- a free-standing (100) film of 8 cation layers cut from tetragonal (P42/nmc) ZrO2, indexed on a 3.6 × 3.6 × 5.2 Å cell, with 3 × (O added as a peroxide) on each face per 37 Å² cell: r2SCAN+rVV10 (remark: not checked against measurements; it may have no barrier to the lower form; only metastable) surface stress component parallel to the 5.20 Å lattice vector (positive = tensile) 0.88 N/m, tension-positive surface stress at right angles to the cell's 5.20 Å side 0.62 N/m, surface shear stress magnitude along the 5.20 Å cell vector 0.50 N/m